DFT results

formula; symmetry; method; result
Pt1 Si3 Y2; P6/mmm; r²SCAN; "Y phonon band center 136 cm-1; Pt phonon band center 109 cm-1; Si phonon band center 307 cm-1"
As1 Ca2 Sb1 Zn1; P21/m; r2SCAN+rVV10; "Ca phonon band center 157 cm-1; Zn phonon band center 139 cm-1; Sb phonon band center 99 cm-1; As phonon band center 153 cm-1"
Fe1 O5 Sr2 Y1; Cmc21; r2SCAN+U; "Sr phonon band center 141 cm-1; Y phonon band center 197 cm-1; Fe phonon band center 267 cm-1; O phonon band center 374 cm-1"
Hf2 N1 Zr1; Cmmm; r²SCAN; "Hf phonon band center 141 cm-1; Zr phonon band center 158 cm-1; N phonon band center 498 cm-1"
LiBaF3; Pm-3m; r²SCAN; "Li phonon band center 399 cm-1; Ba phonon band center 104 cm-1; F phonon band center 241 cm-1"
K2CdP2O7; C2/c; r²SCAN; "K phonon band center 130 cm-1; Cd phonon band center 126 cm-1; P phonon band center 633 cm-1; O phonon band center 491 cm-1"
N3 W1 Y1; Ama2; r²SCAN; "Y phonon band center 155 cm-1; W phonon band center 197 cm-1; N phonon band center 528 cm-1"
Co(VO)2(PO4)2·4H2O; P-1; r2SCAN+U; "Co phonon band center 199 cm-1; V phonon band center 361 cm-1; H phonon band center 1701 cm-1; P phonon band center 637 cm-1; O phonon band center 477 cm-1"
O7 Te3 Tl2; P-1; r²SCAN; "Tl phonon band center 54 cm-1; Te phonon band center 172 cm-1; O phonon band center 386 cm-1"
Br3 V1; P-1; r2SCAN+U+rVV10; "V phonon band center 220 cm-1; Br phonon band center 120 cm-1"
Ag1 Co1 F6 Rh1; P312; r2SCAN+U; "Ag phonon band center 89 cm-1; Co phonon band center 209 cm-1; Rh phonon band center 250 cm-1; F phonon band center 308 cm-1"
Hg1 O7 S2; P21/c; r²SCAN; "Hg phonon band center 73 cm-1; S phonon band center 658 cm-1; O phonon band center 501 cm-1"
ordered CdTe0.5S0.5; I-42d; r2SCAN+rVV10; "Cd phonon band center 97 cm-1; Te phonon band center 110 cm-1; S phonon band center 243 cm-1"
AgCu2MnSe4; I-42m; r²SCAN; "Ag phonon band center 81 cm-1; Cu phonon band center 133 cm-1; Mn phonon band center 187 cm-1; Se phonon band center 137 cm-1"
Ba3Y(BO3)3; R-3; r²SCAN; "Ba phonon band center 103 cm-1; Y phonon band center 189 cm-1; B phonon band center 888 cm-1; O phonon band center 444 cm-1"
F5 Sb1 Sn1; Pbcm; r2SCAN+rVV10; "Sn phonon band center 117 cm-1; Sb phonon band center 158 cm-1; F phonon band center 244 cm-1"
filled skutterudite LaFe4P12; -; r²SCAN; "La phonon band center 114 cm-1; Fe phonon band center 287 cm-1; P phonon band center 320 cm-1"
Mg2Cd3TeS4; I-4m2; r2SCAN+rVV10; "Mg phonon band center 253 cm-1; Cd phonon band center 99 cm-1; Te phonon band center 114 cm-1; S phonon band center 240 cm-1"
Ba2 Fe10 Ni1 O22 Sn2; P-3m1; r2SCAN+U; "Ba phonon band center 91 cm-1; Ni phonon band center 239 cm-1; Fe phonon band center 260 cm-1; Sn phonon band center 207 cm-1; O phonon band center 431 cm-1"
Mn1 Ni1 Si1; Pnma; r²SCAN; "Mn phonon band center 196 cm-1; Ni phonon band center 221 cm-1; Si phonon band center 347 cm-1"
Bi1 In2 O8 Ru1; Cmmm; r²SCAN; "Bi phonon band center 141 cm-1; In phonon band center 169 cm-1; Ru phonon band center 273 cm-1; O phonon band center 420 cm-1"
BaV2O2F8; P-1; r2SCAN+rVV10; "Ba phonon band center 91 cm-1; V phonon band center 397 cm-1; O phonon band center 455 cm-1; F phonon band center 315 cm-1"
Ca3P2; Ia-3; r2SCAN+rVV10; "Ca phonon band center 177 cm-1; P phonon band center 223 cm-1"
La3MgAlS7; P63; r²SCAN; "La phonon band center 105 cm-1; Mg phonon band center 249 cm-1; Al phonon band center 337 cm-1; S phonon band center 228 cm-1"